Calculated properties

- Rh deposition on a Rh(100) substrate by thermal ALD with sequential exposures to Rh(C5H5)(1,3-C4H6) and H₂O, doses: 10 Pa for 2 s then 100 Pa for 10 s, with 5 s purges: a mean-field microkinetic model on optB88-vdW//rev-vdW-DF2 (worse than guessing on published processes) (remark: this model missed its lab check; the precursor already loosens a ligand as it lands; the model has no sink for the precursor's carbon, so any that stays limits growth; saturation is unsure, as dense layers rebuild the surface; self-limited growth) net Rh GPC at 300 °C 2.2 atoms/nm², net Rh GPC at 400 °C 2.1 atoms/nm²